DFT results

molybdenum copper sulfide MoCu3S4 [P-43m] | LDA | magnetization M: 0.0 μB/atom
intermetallic Fe2Co3Sn [P-3m1] | MACE-MPA-0 (machine-learned potential) | elastic stiffness constant C44: 70.86 GPa | Poisson's ratio (Hill): 0.319 | polycrystalline longitudinal elastic wave velocity v_l: 5.792 km s⁻¹ | v_t (polycrystal): 2.986 km s⁻¹ | elastic-constant Debye temperature T_D: 426.2 K